First-principles data

ferroelectric orthorhombic hafnium oxide, C-C pair (C_O–C_O), charge-state-specific ground-state geometry / DD-r2SCAN (remark: the supercell may bias an open shell's anisotropy; not checked against measurements) / strain derivative of the defect formation energy, dE_f/dε, for biaxial tension in the (001) plane, q = +1, E_F at the VBM -347 meV/% / rate of change of formation energy with axial tensile strain, stress applied along [100] only, charge +1, electron chemical potential at the valence band maximum -140 meV/%
Bi:ZrO₂ in the antipolar Pbca phase, 6.25 cation% Bi, with compensating V_O on 1.56% of O sites, fully relaxed, single Zr₃₀Bi₂O₆₃ SQS / DFT (LDA) (remark: not checked against measurements) / smallest pseudocubic lattice constant 5.001 Å / pseudocubic lattice parameter b_pc, with a_pc ≤ b_pc ≤ c_pc 5.065 Å / largest pseudocubic lattice parameter 5.237 Å
the gas-phase reaction PMe → P + Me / a collision-limit estimate on ωB97M(2)//PBE0-D3(BJ) (remark: not checked against measurements) / upper-bound log10 k(p→∞) at 200 °C, with k in s⁻¹ -13.1 / upper-bound log10 k(p→∞) at 300 °C, with k in s⁻¹ -8.0 / upper-bound log10 k(p→∞) at 400 °C, with k in s⁻¹ -4.4
wurtzite AlN alloyed with Mg and Ti at 4.17% and 4.17% of the cation sites, respectively, stress-free, single Al₄₄Mg₂Ti₂N₄₈ special quasirandom structure, collective polarization reversal through the hexagonal-BN-like intermediate / DFT-r2SCAN (remark: the same calculation in r2SCAN+rVV10 missed its lab check; real films switch at far lower fields) / intrinsic coercive field from max. dE/dP along the path, forward switching 28.1 MV/cm / intrinsic coercive field for backward switching, from the steepest slope of the energy path 27.8 MV/cm
clean W(110) surface versus an a-SiO₂ surface with 4.1 OH groups per nm², initial uptake of MoOCl4 with no inhibitor, precursor gas at 10 Pa / transition-state theory on rev-vdW-DF2//r2SCAN+rVV10 (no better than guessing on published processes) (remark: this method missed its lab check on sticking probabilities; first steps on ideal surfaces, not a film's selectivity; one patch of a glass that a learned potential made; the slab has a lower form; this approach missed its lab check on selectivity; uptake on W(110) may be too high) / log10 of the W(110)/SiO₂ uptake rate ratio at 250 °C 2.3 / log10 of the W(110)/SiO₂ uptake rate ratio at 400 °C 2.9 / log10 of the W(110)/SiO₂ uptake rate ratio at 550 °C 3.2
reaction Ti(CH3)2Cp2* → Ti(cyclo[CCHCHCHCH])(CH3)2(Cp)* + H* on Si-terminated C54-TiSi2(111) / rev-vdW-DF2 (remark: this method missed its lab check) / reaction barrier measured from the adsorbed reactant 0.97 eV / apparent activation energy relative to the gas-phase reactant 0.30 eV
a free-standing (-101) film of 8 cation layers cut from monoclinic (P21/c) Hf0.5Zr0.5O2, Hf and Zr in alternate planes, with 3 HCl taken up on each face per 35 Å² cell / one-shot HSE06 on r2SCAN+rVV10 orbitals and geometries (remark: not checked against measurements) / surface energy (mean of both faces, relative to the crystal and free HCl at 0 K) -0.15 J/m2 / energy measured from the monoclinic (P21/c) bulk and a reservoir of free HCl at 0 K -42.1 meV per cation / E_ads per HCl on the clean slab (negative if exothermic) -1.143 eV
polar orthorhombic (Pca21) Hf₀.₅Zr₀.₅O₂ with Ga on 6.25% of the cation sites and compensating vacancies on 1.56% of the O sites, (001) layer strained biaxially by +1%, random alloy modelled by a single Hf₁₅Zr₁₅Ga₂O₆₃ SQS, no domain walls, long axis as 1 and polarization direction as 3, fluorite taken as the nonpolar reference / r2SCAN+rVV10 (remark: not checked against measurements) / elastic modulus C44 75 GPa / elastic modulus C55 61 GPa / elastic modulus C66 96 GPa
Ti-doped t-ZrO₂ (P42/nmc, 12.5% Ti on cation sites), epitaxially strained to the (111) plane of the polar phase at 0% biaxial strain, in its own lowest-energy orientation, single Zr₂₈Ti₄O₆₄ SQS / DFT (LDA) (remark: the same calculation in r2SCAN+rVV10 missed its lab check) / tr(ε^S)/3 (static, relative) 49.1 / out-of-plane static permittivity at fixed strain, fourfold axis about 55° from the film normal 46.8 / smallest eigenvalue of the static ε_r tensor at zero strain change 21.0 / middle eigenvalue of the static dielectric tensor at fixed strain 60.2 / ε_max^S (static, largest principal value) 66.1
adsorbate-free Ru(0001), N atom (bonded to 3 H, and to Ru of the surface) of intact adsorbed NH3, 0.99 nm⁻² coverage / RPBE ΔSCF on r2SCAN+rVV10 geometries (remark: not checked against measurements) / ΔE_B(N 1s) relative to N bound to 3 H in NH₃(g), with the adsorbate-free work function φ added to the Fermi-referenced E_B -0.75 eV
clean tungsten (110) surface, reaction HfCl4 → HfCl3* + Cl* at a full inhibitor layer of methanesulfonic acid (bound by MeSO3H → CH3SO3* + ½ H2; 6.1 per nm²), less one molecule per cell,, surface cell area 1.48 nm², p = 10 Pa / transition-state theory on r2SCAN+rVV10 (remark: not checked against measurements; from a constrained structure, not a true saddle; the inhibitors move aside, over an unknown barrier; the product can fall back, so it assumes a further step that takes 1 s; the top may be a constrained point on the way into the layer; with estimated vibrations) / lg(r_net / s⁻¹) per site, competing pathways excluded, T = 150 °C 1.5 / lg(r_net / s⁻¹) per site, competing pathways excluded, T = 250 °C -1.1 / lg(r_net / s⁻¹) per site, competing pathways excluded, T = 350 °C -3.1
displacement of 2 H₂O from [VOF₂(H₂O)₃] by F⁻ to yield [VOF₃(H₂O)]⁻ in water / ωB97M-V/SMD//B3LYP-D4 with no outer waters (remark: this method missed its lab check; the method's mean absolute error on like measurements is 8.1 log units) / log10 of the complex formation constant at 25 °C 17.5 / standard free energy of reaction (ΔG°_r, 25 °C) -99.8 kJ mol⁻¹